DFT results

formula	functional	remark	electronic dielectric constant	static dielectric constant
SiAlBaOxNy glass (Si:Al:Ba = 65:23:12, O:N = 81:19)	r²SCAN+rVV10	a learned potential made the glass	2.74	7.62
TeO2–Li2O–TiO2 glass (80 mol% TeO2, 15 mol% Li2O, 5 mol% TiO2)	r²SCAN+rVV10	a learned potential made the glass	4.25	22.0
Ge0.23As0.09Se0.68 glass	r²SCAN+rVV10	a learned potential made the glass	6.40	9.09
amorphous Sb2S3	r²SCAN+rVV10	a learned potential made the glass	7.74	22.0